DFT results

| Formula | Space group | System | Functional | Remark | Surface energy σ [J/m2] | observed |
|---|---|---|---|---|---|---|
| Cu | Fm-3m | (111) surface, 8.3 Å film | DFT-PBE | - | 1.28 | Cu (Fm-3m): mean surface energy = 1.72 J/m² (polycrystal) |
| ScNbSi2 | Pmn21 | (110) surface, 9.8 Å film | AM05 | doubtful: it includes the strain energy of another functional's geometry | 1.94 | - |
| vacancy-ordered double perovskite Cs2SnBr6 | Fm-3m | (111) surface, 6.2 Å film | DFT-PBEsol | - | 0.06 | - |
| wurtzite InP (10-10) surface | P63mc | 10.8 Å thick | PBEsol+D3 | doubtful: it includes the strain energy of another functional's geometry | 0.72 | InP (F-43m): surface energy = 0.86 J/m² ((110) face, fracture surface energy) |
| MgO (0 0 1) surface | - | 8.5 Å thick | r²SCAN+rVV10 | doubtful: it includes the strain energy of another functional's geometry | 1.33 | surface energy = 1.2 J/m² ((001) face, extrapolated to 0 K) |
| InAs (1 1 0) surface | - | 13.1 Å thick | DFT-r2SCAN | doubtful: it includes the strain energy of another functional's geometry | 0.56 | surface energy = 0.43 J/m² (single crystal, (110) face, indentation) |
| B20 MnSi (0 0 1) surface | - | 9.0 Å thick | DFT-PBE | - | 2.04 | - |
| NiCu (11-20) surface | P-6m2 | 4.9 Å thick | SevenNet-0 (machine-learned potential) | - | 1.74 | - |